Calculated properties

Calculations on TlCdO₂Cl in P2₁/m with hybrid DFT (HSE06) yield an atomic volume of 20.8 A^3/atom.